Simulation summary

| crystal | space group | method | result |
|---|---|---|---|
| orthorhombic AlRu<sub>2</sub>Y<sub>2</sub> | Cmce | r2SCAN | n(Y 4d) per atom summed over filled states 1.9; E<sub>F</sub>-referenced center of mass of the occupied Y 4d partial DOS -2.04 eV; n(Ru 4d) per atom summed over filled states 7.6; E<sub>F</sub>-referenced center of mass of the occupied Ru 4d partial DOS -1.76 eV; n(Al 3p) per atom summed over filled states 2.0; E<sub>F</sub>-referenced center of mass of the occupied Al 3p partial DOS -2.74 eV |
| tetragonal PtNbZr<sub>2</sub> | P4/mmm | r2SCAN | n(Zr 4d) per atom summed over filled states 3.0; E<sub>F</sub>-referenced center of mass of the occupied Zr 4d partial DOS -1.95 eV; n(Nb 4d) per atom summed over filled states 4.5; E<sub>F</sub>-referenced center of mass of the occupied Nb 4d partial DOS -1.28 eV; n(Pt 5d) per atom summed over filled states 8.8; E<sub>F</sub>-referenced center of mass of the occupied Pt 5d partial DOS -3.96 eV |